{"compound": "Cl-terminated m-HfO2(-111) (9.2 Cl nm⁻²)", "system": "reaction Hf* + 4 Cl* + 3 NH3(g) → Hf vacancy + HfCl(NH2)3(g) + 3 HCl(g) at a top Hf atom (originally bonded to 4 O and 3 Cl), surface unit cell of 1.31 nm²", "method": "r²SCAN+rVV10", "remark": "this method missed its lab check on which materials etch; includes the strain of a crowded layer; may include a rearrangement of the surface", "total reaction energy per atom removed [eV]": 4.51}
{"compound": "(110) surface of MgF2", "system": "reaction Mg* + 2 F* + 2 H2O(g) → Mg vacancy + Mg(OH)2(g) + 2 HF(g) at a top Mg atom (originally bonded to 5 F), surface unit cell of 1.58 nm²", "method": "ωB97M-V//r²SCAN+rVV10", "remark": "r2SCAN+rVV10 missed its lab check on which materials etch", "total reaction energy per atom removed [eV]": 7.27}
{"compound": "bulk MnCl2", "space_group": "R-3m", "system": "etch reaction MnCl2(s) + 2 Hacnac(g) → Mn(acnac)2(g) + 2 HCl(g) (acnac = 4-iminopent-2-en-2-olate)", "method": "ωB97M-V//r²SCAN+rVV10", "remark": "only r2SCAN+rVV10 has a lab check's verdict; a structure isn't fully relaxed; another spin state is close in energy", "total reaction energy per atom removed [eV]": 3.35}
{"compound": "ZrF4 in amorphous form", "system": "reaction Zr* + 4 F* + 2 H2(g) → Zr vacancy + ZrH2F2(g) + 2 HF(g) at a top Zr atom (originally bonded to 6 F), surface unit cell of 1.39 nm²", "method": "HSE06-D3(BJ)//r²SCAN+rVV10", "remark": "r2SCAN+rVV10 missed its lab check on which materials etch; one site of one small amorphous model", "total reaction energy per atom removed [eV]": 6.99}
{"compound": "α-phase PdCl2(110)", "system": "reaction Pd* + 2 Cl* + N2H4(g) → Pd vacancy + PdCl2(N2H4)(g) at a top Pd atom (originally bonded to 4 Cl), surface unit cell of 1.55 nm²", "method": "rev-vdW-DF2//r²SCAN+rVV10", "remark": "not checked against measurements", "total reaction energy per atom removed [eV]": 2.67}
{"compound": "(10-10) surface of LaCl3", "system": "reaction La* + 3 Cl* + CH3SH(g) → La vacancy + LaCl2(SCH3)(g) + HCl(g) at a top La atom (originally bonded to 8 Cl), surface unit cell of 1.96 nm²", "method": "ωB97M-V//r²SCAN+rVV10", "remark": "r2SCAN+rVV10 missed its lab check on which materials etch", "total reaction energy per atom removed [eV]": 6.34}
{"compound": "HfOF2 in amorphous form", "system": "reaction Hf* + 4 F* + 4 HBr(g) → Hf vacancy + HfBr4(g) + 4 HF(g) at a top Hf atom (originally bonded to 6 F), surface unit cell of 1.39 nm²", "method": "rev-vdW-DF2//r²SCAN+rVV10", "remark": "r2SCAN+rVV10 missed its lab check on which materials etch; one site of one small amorphous model", "total reaction energy per atom removed [eV]": 3.13}
{"compound": "defective α-AlF3(01-12) surface with one AlF3 added as an ad-unit", "system": "reaction Al* + 3 F* + 2 PEt3(g) → AlF3(PEt3)2(g) at the added Al atom (originally bonded to 5 F), surface unit cell of 1.92 nm²", "method": "r²SCAN+rVV10", "remark": "not checked against measurements", "total reaction energy per atom removed [eV]": 1.04}
{"compound": "fluorinated α-Al2O3(0001), with 10.2 F per nm²", "system": "reaction Al* + 3 F* + NH3(g) → Al vacancy + AlF2(NH2)(g) + HF(g) at a top Al atom (originally bonded to 3 F and 3 O), in a rebuilt form of the surface, 1.37 nm² cell", "method": "ωB97M-V//r²SCAN+rVV10", "remark": "r2SCAN+rVV10 missed its lab check on which materials etch; the surface has many rebuilt forms, and lower ones may exist", "total reaction energy per atom removed [eV]": 5.48}
{"compound": "CdF2 (bulk)", "space_group": "Fm-3m", "system": "etch reaction CdF2(s) + HBr(g) → CdFBr(g) + HF(g)", "method": "RPBE//r²SCAN+rVV10", "remark": "only r2SCAN+rVV10 has a lab check's verdict", "total reaction energy per atom removed [eV]": 0.49}
{"compound": "F-terminated bixbyite Y2O3(111) (3.1 F nm⁻²)", "system": "reaction Y* + 3 F* + Si(CH3)3(OCH3)(g) → Y vacancy + YF2(OCH3)(g) + SiF(CH3)3(g) at a top Y atom (originally bonded to 3 O and 3 F), surface unit cell of 1.94 nm²", "method": "RPBE//r²SCAN+rVV10", "remark": "r2SCAN+rVV10 missed its lab check on which materials etch", "total reaction energy per atom removed [eV]": 6.07}